* amorphous In-Ga-Zn oxide (In:Ga:Zn = 1:1:4), Zn atom (bonded to 4 O at 1.88 to 2.04 Å), defect-free, quenched sample 4: DFT-r2SCAN (remark: such values missed their lab check; a learned potential made the glass) electric quadrupole interaction constant C_Q(⁶⁷Zn) 24.3 MHz, electric field gradient asymmetry parameter 0.32
* ZB gallium monoarsenide, Na hopping between interstitial positions, path: the lowest for long-range travel, charge +1: DFT-HSE06 (remark: the same calculation in r2SCAN missed its lab check) lowest principal value of the elastic dipole difference, saddle point minus orientation-averaged ground state (positive = expansive) -3.1 eV, ΔP_2 (ΔP_1 ≤ ΔP_2 ≤ ΔP_3), principal values of the saddle-point elastic dipole minus the orientation-averaged ground-state dipole, positive = expansive 5.3 eV, max. principal value of the migration dipole tensor, transition state minus orientational average of the ground state (> 0 for expansion) 5.3 eV
* boron-assisted abstraction MoCl₄* + B* → MoCl₃* + BCl* on Mo(110) precovered with 23.2 B per nm², cell cross-section 1.12 nm^2: rev-vdW-DF2 (remark: this method missed its lab check on clean surfaces' barriers; an adsorbed state may be short-lived; the barrier may be too high, as the path starts above the reactants' lowest state) energy barrier measured from the isolated adsorbed reactants 0.97 eV
* gaseous CH3CBr(CH2)CH3: ωB97M-V//ωB97X-D3(BJ) (remark: not checked against measurements) AIE (cation rearranges) 6.82 eV
* a single Mo adatom on two layers of pseudomorphic W on Ta(110): r2SCAN+rVV10 (remark: the added element's arrangement is assumed) minimum adatom–W distance at the TS of the lowest-barrier hop 2.38 Å, height above the topmost atom of the clean surface at the saddle point of the lowest-barrier hop 1.84 Å, atoms-in-molecules (AIM) charge at the saddle point of the minimum-barrier hop -0.05 e, abs(m_s) of the adatom from Hirshfeld partitioning, saddle point of the lowest-barrier hop 0.00 Bohr magnetons
* non-crystalline In–Ga–Zn oxide with [In]:[Ga]:[Zn] = 3:1:2, Zn atom (bonded to 4 O; 3.82 Å from the defect) at an O vacancy (charge 0; the missing O was bonded to 2 In, 1 Ga and 1 Zn; nearest metals In at 1.5 Å, In at 1.7 Å, Ga at 2.3 Å, Zn at 2.9 Å and Ga at 3.4 Å): LAK on r2SCAN geometries (remark: such values missed their lab check; a learned potential made the glass; includes a lasting rearrangement of the glass) electric quadrupole interaction constant C_Q(⁶⁷Zn) -21.0 MHz
* gaseous SnMe(NH2)2, name: diamido(methyl)tin: r2SCAN-D4//ωB97X-D3(BJ) (remark: not checked against measurements) vertical IP 7.08 eV, adiabatic IE 6.44 eV, electron affinity at the fixed neutral geometry 0.96 eV, adiabatic electron affinity E_ea 1.68 eV, anion vertical electron detachment energy (VEDE) 2.35 eV
* polar orthorhombic hafnium(IV) oxide (#29), vacancy–C defect pair (V_O–C_O), charge -1, spin 1/2, on the O site with 3 Hf at a mean 2.10 Å and the O site with 4 Hf at a mean 2.18 Å, about C1 symmetry, nucleus: Hf with 6 O at 2.09 to 2.29 Å and 1 C at 2.13 Å, 6.33 Å from the atom with the most spin: r2SCAN on HSE06 geometries (remark: this charge is never the stable one; the electron may be partly the host's own) N↑ − N↓ in the atom's Voronoi cell 0.021 electrons
* amorphous InGaZnO₄ with a low mass density of 5.24 g cm⁻³, O atom (bonded to 1 In and 2 Zn at 1.85 to 2.04 Å), quenched, defect-free, sample ID 4: LAK on r2SCAN geometries (remark: such values missed their lab check; a learned potential made the glass) C_Q(¹⁷O) 4.00 MHz
* Si(111), with one H on each top Si atom, etch step (*Si)3SiCl + HCl(g) → (*Si)2SiCl2 + *SiH (HCl breaking the Si-Si back bond), 1.15 nm² cell: RPBE//r2SCAN+rVV10 (remark: not checked against measurements) energy of adsorption before the reaction step (negative if bound) 0.01 eV
* the reaction Ti(CH3CH(CH3)O)2(NH)* → Ti(CH3CH(CH3)O)2N* + H* on N/Ti-terminated TiN(100): rev-vdW-DF2 (remark: this method puts whole depositions too far uphill) ΔE_rxn (species adsorbed separately) 0.73 eV
* Ga₂O₃ in the amorphous phase, Ga atom (bonded to 5 O at 1.81 to 2.30 Å) (the higher in coupling of 2 such), quenched, defect-free, sample ID 1: DFT-r2SCAN (remark: such values missed their lab check; a learned potential made the glass) ⁷¹Ga QCC (C_Q) 17.4 MHz, electric field gradient asymmetry parameter 0.11
* BP (boron monophosphide) (#216), undissociated 60° dislocation, Burgers vector 1/2⟨110⟩, line along ⟨110⟩, glide plane (111), core structure: glide set, with a 5/7 ring and a single period, dipole array with cores 16 Å apart: DFT-r2SCAN (remark: not checked against measurements; the cell has little or no gap, so it may not be converged) minimum B-P bond length in the P core 1.88 Å, longest B–P bond length in the P dislocation core 2.24 Å, d(P-P) at the P core 2.19 Å
* NiAl (nickel monoaluminide) (#221), Sn-for-Ni substitution (Sn_Ni): PBEsol on r2SCAN geometries (remark: not checked against measurements) Sn impurity formation energy, referenced to bulk Sn and bulk Ni 3.49 eV
* non-crystalline In–Ga–Zn oxide with [In]:[Ga]:[Zn] = 2:1:1, Ga atom (bonded to 4 O; 3.85 Å from the defect) at interstitial H (charge +1; as a hydroxyl; nearest metals Ga at 2.5 Å, In at 2.7 Å, In at 3.0 Å, In at 3.3 Å and Zn at 3.5 Å): DFT-r2SCAN (remark: not checked against measurements; a learned potential made the glass; without the cell's charged background, about 0.2 eV higher per unit of positive charge; with the core hole its sign may differ) initial-state contribution to the Ga 1s binding energy shift from the average over Ga atoms in the defect-free film 0.02 eV, defect-induced initial-state shift in the Ga 1s binding energy of the same atom 0.05 eV
* monoclinic zirconium(IV) oxide (#14), O vacancy (V_O), lowest formation energy configuration for each q: DFT-HSE06 (remark: the supercell may bias an open shell's anisotropy; its two charges lie on unlike sites or axes; not checked against measurements) (+1/0) charge transition level above the VBM at -1.5% hydrostatic volume change 4.072 eV, (+1/0) charge transition level above the VBM at +1.5% hydrostatic volume change 4.058 eV, ε(+1/0) − E_VBM at -2% biaxial (001) strain 4.197 eV, ε(+1/0) − E_VBM at +2% biaxial (001) strain 3.979 eV, (+1/0) charge transition level above the VBM at -1% strain under uniaxial stress along [100] 4.096 eV, (+1/0) charge transition level above the VBM at +1% strain under uniaxial stress along [100] 4.029 eV
* gas-phase reaction CH3C(CH3)2CH3 → CH3C(CH3)CH3 + CH3: PBE0-D3(BJ) molar enthalpy of reaction at 298 K 345.6 kJ/mol, Δ_rS(298 K, 1 bar) 203 J/(mol K)
* amorphous SiO₂ (4.1 OH/nm²), etch step (*O)3Si(OH) + HF(g) → (*O)2SiF(OH) + *OH (HF breaking the Si-O back bond), site with one Si atom initially bonded to four O atoms (1.59, 1.61, 1.64, 1.65 Å), 1.45 nm² surface cell: HSE06-D3(BJ)//r2SCAN+rVV10 (remark: r2SCAN+rVV10 missed its lab check on barriers; a higher saddle may lie on the way; one patch of a glass that a learned potential made; one site of one small amorphous model; the surface is metastable, as it has a lower form) intrinsic activation energy (relative to the adsorbed reactant) 1.48 eV, ΔE_TS (relative to the separated reactants) 0.78 eV, activation energy of the reverse reaction 0.83 eV
* gaseous BiBr⁻, doublet, anion of: bismuth monobromide: ωB97M-V//ωB97X-D3(BJ) quartet-state electronic energy with respect to the doublet state 0.25 eV
* a shorted capacitor of tetragonal (P4mm) BaTiO3 (001) between RuO2-ended SrRuO3(001) electrodes, 17 cation planes thick, ending in BaO, cubic perovskite SrRuO3 strained to fit the film, abrupt single-domain model, with Ca in place of all the outermost cations at its top interface, polarized toward the top interface: r2SCAN+rVV10 (remark: not checked against measurements) OOP polarization at E = 0 for the atomic configuration at the center of the film 23.5 μC cm⁻², out-of-plane strain at the film center relative to bulk with the same in-plane lattice parameters -0.8 %, bulk ⟨Δz⟩ (mean out-of-plane polar cation–anion offset) 0.14 Å
* cubic aluminium arsenide, K in an interstitial position (Kᵢ): r2SCAN with HSE06 band edges + a hydrogenic model with r2SCAN's band mass (remark: a lower state may be missing) (1+/0) defect level above the top of the valence band 2.05 eV, (1+/0) defect level below the bottom of the conduction band 0.04 eV
* Mg2Ni3P (R-3m), r2SCAN structure: HSE06 + Boltzmann transport with a constant mean free path (remark: the same calculation in r2SCAN missed its lab check; so anisotropic that a polycrystal's value can lie far from the mean) weak-field ordinary Hall coefficient at 295 K with the magnetic field along the a axis -1.81 ×10⁻¹⁰ m³/C, low-field ordinary Hall coefficient R_H at 295 K for B ∥ c -2.87 ×10⁻¹⁰ m³/C, ordinary Hall effect (OHE) coefficient averaged over orientations at 295 K (weak field, negative for electrons) -2.16 ×10⁻¹⁰ m³/C
* TaSi₂ (tantalum disilicide) (#180), B in an interstitial position (Bᵢ): DFT-r2SCAN (remark: not checked against measurements) formation energy relative to the most stable B site in the extreme Ta-rich limit, where a native defect has zero formation energy 1.25 eV, formation energy relative to the most stable B site in the extreme Si-rich limit, where a native defect has zero formation energy 0.00 eV, E_f − E_f,min for B sites at mid-range chemical potentials 0.21 eV
* atomic C adsorbed on Ru(0001) precovered with 9.8 O per nm², 1.02 nm² cell: rev-vdW-DF2 (remark: this method missed its lab check on clean surfaces) E_f (vs. CH₄(g), H₂(g)) 2.44 eV, change in adsorption energy relative to the clean surface (positive = weaker binding) 1.33 eV
* decomposition of chemisorbed or physisorbed AlH(CH₃)₂ to surface-bound Al(CH₃)₂ and H on Al/Co-terminated CoAl(110): rev-vdW-DF2 (remark: this method missed its lab check; it probably has a faster way to split) activation energy (E_a) relative to the adsorbed reactant state 0.03 eV, apparent activation energy relative to the gas-phase reactant -2.53 eV
* non-crystalline In–Ga–Zn oxide with [In]:[Ga]:[Zn] = 1:2:1, O atom (of a hydroxyl; neighbours In at 2.21 Å (which has 6 O), In at 2.25 Å (5 O); H at 0.977 Å; 0.98 Å from the defect) at interstitial H (charge +1; as a hydroxyl; nearest metals Ga at 2.4 Å, In at 2.6 Å, In at 2.7 Å, In at 2.9 Å and In at 3.0 Å), smeared by 1 eV, energy axis anchored to the peak position measured for ZnO: r2SCAN with a full core hole (remark: such values missed their lab check; a learned potential made the glass) rising-edge energy at 0.25 Mb in the O K-edge absorption spectrum 533.09 eV, O K-edge absorption centroid position in the 528–548 eV window 539.13 eV, oxygen K-edge absorption peak energy (1st of 3 peaks) 534.7 eV, energy position of oxygen K-edge XANES peak 2 of 3 536.1 eV, O K-edge photoabsorption peak location (no. 3 of 3) 538.6 eV
* isolated neutral C–Ti diatomic system, unrestricted formalism, lowest electronic state obtained: scalar-relativistic PBE0 (remark: unlike r2SCAN's) excess of α over β electrons at an interatomic distance of 0.4 Å 2, excess of α over β electrons at an interatomic distance of 0.45 Å 2, excess of α over β electrons at an interatomic distance of 0.5 Å 2
* gaseous SiMe2(OiPr)⁻, singlet, anion of: isopropoxodimethylsilicon: ωB97X-D3(BJ) charge on the Si atom from Hirshfeld population analysis (HPA) -0.09 e, minimum Hirshfeld partial charge on any one CH3 ligand -0.27 e, max. Hirshfeld charge on one Me ligand -0.26 e, net charge on the O-i-Pr group from Hirshfeld population analysis -0.37 e
* gas-phase reaction e + OsBr₂ → OsBr + Br⁺ + 2e: PBE0-D3(BJ)//ωB97X-D3(BJ) (remark: not checked against measurements; includes a large, rough spin-orbit shift) thermochemical onset at 0 K 15.33 eV
* adsorbed CH₃CH(CH₂)NCHCHNCH(CH₃)CH₃ on the Ni-terminated (100) surface of δ-Ni₂Si (axis convention b < a < c): RPBE//rev-vdW-DF2 (remark: the same calculation in rev-vdW-DF2 missed its lab check) E_f [CH₄(g)/NH₃(g)/H₂(g) reference] 10.05 eV
* Ta₂Se₈I (#97), r2SCAN-optimized geometry: DFT-HSE06 (remark: without dispersion, so weakly bound layers or chains may lie too far apart; this method found a gap on its coarse mesh, which may be false) specific Sharvin conductance, (001) plane 0.125 ×10¹⁵ S/m², specific Sharvin conductance, (100) plane 0.00931 ×10¹⁵ S/m², specific Sharvin conductance, (110) plane 0.0104 ×10¹⁵ S/m², specific Sharvin conductance, (101) plane 0.0754 ×10¹⁵ S/m², specific Sharvin conductance, (111) plane 0.0589 ×10¹⁵ S/m²
* TiAl₂ (#65), C in an interstitial position (Cᵢ), in the setting with a < b: DFT-PBEsol (remark: not checked against measurements) formation energy relative to the most stable C site in the extreme Al-rich limit, where a native defect has zero formation energy 0.00 eV, formation energy relative to the most stable C site in the extreme Ti-rich limit, where a native defect has zero formation energy 0.00 eV, E_f − E_f,min for C sites at mid-range chemical potentials 0.00 eV